Simulation summary

* the gas-phase dissociative electron attachment e⁻ + SnCl(NMe2) → Sn(NMe2)⁻ + Cl: CCSD(T)//ωB97X-D3(BJ) (remark: not checked against measurements) thermochemical threshold energy at 0 K 3.44 eV
* gas-phase EI fragmentation SnF(NH2)2 + e⁻ → [Sn(NH2)2]⁺ + F + 2e⁻: r²SCAN-D4//ωB97X-D3(BJ) (remark: not checked against measurements) thermochemical threshold energy at 0 K 11.67 eV
* the gas-phase dissociative ionization e⁻ + AlHI2 → AlHI + I⁺ + 2 e⁻: r²SCAN-D4//ωB97X-D3(BJ) (remark: not checked against measurements) thermochemical threshold energy at 0 K 13.78 eV
* gas-phase dissociative electron attachment e⁻ + SiF3(hfac) → SiF2(hfac)⁻ + F, hfac: hexafluoroacetylacetonato: r²SCAN-D4//ωB97X-D3(BJ) (remark: not checked against measurements) thermochemical threshold energy at 0 K 2.23 eV
* gas-phase dissociative electron attachment e⁻ + AlH2(NEtMe) → AlH(NEtMe)⁻ + H: PBE0-D3(BJ)//ωB97X-D3(BJ) (remark: not checked against measurements) thermochemical threshold energy at 0 K 2.43 eV
* the gas-phase dissociative ionization e⁻ + ZnFI → ZnF⁺ + I + 2 e⁻: B2GP-PLYP-D3(BJ)//ωB97X-D3(BJ) (remark: not checked against measurements) thermochemical threshold energy at 0 K 12.64 eV
* gas-phase ion-pair formation e⁻ + ZrF(NMe2) → Zr(NMe2)⁺ (rearranged) + F⁻ + e⁻: r²SCAN-D4//ωB97X-D3(BJ) (remark: not checked against measurements; a ground state's spin is unsure) thermochemical threshold energy at 0 K 9.12 eV
* gas-phase dissociative electron attachment e⁻ + ZrCp(NMe2)2 → Zr(NMe2)2⁻ + Cp: r²SCAN-D4//ωB97X-D3(BJ) (remark: not checked against measurements) thermochemical threshold energy at 0 K 3.95 eV
* gas-phase dissociative ionization e⁻ + AlMe(tBu) → AlMe⁺ + tBu + 2 e⁻: r²SCAN-D4//ωB97X-D3(BJ) (remark: not checked against measurements) thermochemical threshold energy at 0 K 8.93 eV
* gas-phase dissociative ionization e⁻ + Ta(SiMe3)Cl4 → Ta(SiMe3)Cl3 + Cl⁺ + 2 e⁻: PBE0-D3(BJ)//ωB97X-D3(BJ) (remark: not checked against measurements) thermochemical threshold energy at 0 K 16.89 eV
* gas-phase dissociative ionization e⁻ + SiH2Me2 → SiH2Me⁺ + CH3 + 2 e⁻: ωB97M-V//ωB97X-D3(BJ) (remark: not checked against measurements) thermochemical threshold energy at 0 K 11.10 eV
* gas-phase dissociative electron attachment e⁻ + InBr3(OMe2) → InBr2(OMe2) + Br⁻: B2GP-PLYP-D3(BJ)//ωB97X-D3(BJ) (remark: not checked against measurements) thermochemical threshold energy at 0 K 0.19 eV
* the gas-phase ion-pair formation e⁻ + GaH2(NiPr2) → GaH(NiPr2)⁺ + H⁻ + e⁻: r²SCAN-D4//ωB97X-D3(BJ) (remark: not checked against measurements) thermochemical threshold energy at 0 K 8.57 eV
* the gas-phase dissociative ionization e⁻ + NbFCl3 → NbCl3⁺ + F + 2 e⁻: B2GP-PLYP-D3(BJ)//ωB97X-D3(BJ) (remark: not checked against measurements) thermochemical threshold energy at 0 K 13.50 eV
* gas-phase dissociative electron attachment e⁻ + Mo(MeCp)(CO)2(NO) → Mo(CO)2(NO)⁻ + MeCp: B2GP-PLYP-D3(BJ)//ωB97X-D3(BJ) (remark: not checked against measurements) thermochemical threshold energy at 0 K 3.51 eV
* SiBr + H⁻ channel of DEA to gaseous SiHBr: B2GP-PLYP-D3(BJ)//ωB97X-D3(BJ) (remark: not checked against measurements) thermochemical threshold energy at 0 K 2.47 eV
* the gas-phase dissociative electron attachment e⁻ + VO(NH2)2 → V(NH2)2⁻ + O: PBE0-D3(BJ)//ωB97X-D3(BJ) (remark: not checked against measurements; a ground state's spin is unsure) thermochemical threshold energy at 0 K 6.03 eV
* gas-phase dissociative electron attachment e⁻ + SiI(OMe)2 → SiI(OMe)⁻ + OCH3: CCSD(T)//ωB97X-D3(BJ) (remark: not checked against measurements) thermochemical threshold energy at 0 K 2.14 eV
* gas-phase dissociative attachment (e + CF3CH2I → CH2I⁻ + CF3), parent molecule: 1,1,1-trifluoro-2-iodoethane: ωB97M-V//ωB97X-D3(BJ) (remark: not checked against measurements) thermochemical threshold energy at 0 K 3.05 eV
* gas-phase ion-pair formation e⁻ + AlMe2(CF3) → AlMe(CF3)⁺ (rearranged) + CH3⁻ + e⁻: B2GP-PLYP-D3(BJ)//ωB97X-D3(BJ) (remark: not checked against measurements) thermochemical threshold energy at 0 K 9.30 eV
* the gas-phase dissociative ionization e⁻ + BMe(OtBu) → BMe⁺ + OtBu + 2 e⁻: B2GP-PLYP-D3(BJ)//ωB97X-D3(BJ) (remark: not checked against measurements) thermochemical threshold energy at 0 K 13.47 eV
* appearance of Cl⁺ from gaseous ZnCl(OAc) under electron impact (co-products: Zn(OAc) + 2 e⁻): ωB97M-V//ωB97X-D3(BJ) (remark: not checked against measurements) thermochemical threshold energy at 0 K 17.45 eV
* appearance of H⁺ from gaseous AlH3(AsH3) under electron impact (co-products: AlH2(AsH3) + 2 e⁻): ωB97M-V//ωB97X-D3(BJ) (remark: not checked against measurements) thermochemical threshold energy at 0 K 17.14 eV
* electron-induced dipolar dissociation (DD) of an isolated CaF molecule into Ca⁺ and F⁻: r²SCAN-D4//ωB97X-D3(BJ) (remark: not checked against measurements) thermochemical threshold energy at 0 K 8.43 eV
* gas-phase ion-pair formation e⁻ + ZnH(iPr) → ZnH⁻ + iPr⁺ + e⁻: PBE0-D3(BJ)//ωB97X-D3(BJ) (remark: not checked against measurements) thermochemical threshold energy at 0 K 9.09 eV
* gas-phase dissociative ionization e⁻ + Sn(NHMe)(NEtMe) → Sn(NEtMe)⁺ + NHMe + 2 e⁻: B2GP-PLYP-D3(BJ)//ωB97X-D3(BJ) (remark: not checked against measurements) thermochemical threshold energy at 0 K 8.96 eV
* gas-phase dissociative attachment (e + Rh(PF3)4 → PF3⁻ + Rh(PF3)3): PBE0-D3(BJ)//ωB97X-D3(BJ) (remark: not checked against measurements) thermochemical threshold energy at 0 K 1.58 eV
* gas-phase dissociative electron attachment e⁻ + V(OiPr) → V⁻ + OiPr: PBE0-D3(BJ)//ωB97X-D3(BJ) (remark: not checked against measurements) thermochemical threshold energy at 0 K 3.41 eV
* gas-phase dissociative ionization e⁻ + InMe(NiPr2) → In(NiPr2) + CH3⁺ + 2 e⁻: B2GP-PLYP-D3(BJ)//ωB97X-D3(BJ) (remark: not checked against measurements) thermochemical threshold energy at 0 K 10.38 eV
* O⁻ + AsO⁺ ion-pair channel of gas-phase AsO2 under electron impact: r²SCAN-D4//ωB97X-D3(BJ) (remark: not checked against measurements) thermochemical threshold energy at 0 K 10.94 eV
* gas-phase dissociative electron attachment e⁻ + MoCp(NH2) → Mo(NH2) + Cp⁻: CCSD(T)//ωB97X-D3(BJ) (remark: not checked against measurements; a structure keeps a stray imaginary mode) thermochemical threshold energy at 0 K 2.23 eV
* gas-phase dissociative electron attachment e⁻ + Ta(NtBu)Cl → Ta(NtBu) + Cl⁻: B2GP-PLYP-D3(BJ)//ωB97X-D3(BJ) (remark: not checked against measurements) thermochemical threshold energy at 0 K 1.00 eV